compound & system & functional & remark & result \\
\hline
SiO2 over Si3N4 & Si atom (bonded to 1 N at 1.61 Å and 3 O at 1.62 to 1.83 Å; 1.7 Å from the defect's centre; 1.5 Å into the amorphous SiO2 from the interface) at an O vacancy (charge 0; 1.4 Å into the amorphous SiO2 from the interface) in a stack & PBEsol ΔSCF on HSE06 geometries & atoms' shifts narrowly missed their lab check; one small model of the interface; atoms move off their sites; the frozen core made Si's shifts 12% too large in test molecules & core-level Si 2p binding-energy shift (relative to the same atom without the defect) -0.43 eV; initial-state part of the Si 2p shift (relative to the same atom without the defect) -0.36 eV; final-state (screening) part of the Si 2p shift (relative to the same atom without the defect) -0.07 eV \\
O-transfer step from adsorbed CHCO to the Mo(321) surface, CHCO* → CHC* + O* & - & RPBE//rev-vdW-DF2 & - & activation barrier from the adsorbed reactant 0.45 eV \\